Calculated properties

compound	system	functional	result
gaseous SbH2Br⁻	doublet, anion of: bromodihydridoantimony	ωB97X-D3(BJ)	harmonic wavenumber (mode 1 of 6 in ascending order) 105 cm-1; harmonic wavenumber (mode 2 of 6 in ascending order) 246 cm-1; harmonic wavenumber (mode 3 of 6 in ascending order) 324 cm-1; harmonic wavenumber (mode 4 of 6 in ascending order) 852 cm-1; harmonic wavenumber (mode 5 of 6 in ascending order) 1969 cm-1; harmonic wavenumber (mode 6 of 6 in ascending order) 1972 cm-1
180° polarization domain wall on (10-10) in wurtzite-structure Al$_{0.917}$La$_{0.083}$N	zigzag inversion domain boundary (IDB*), single random configuration of 216 sites	r²SCAN+rVV10	lattice constant a (of a single domain) 3.174 Å; lattice constant c (of a single domain) 5.091 Å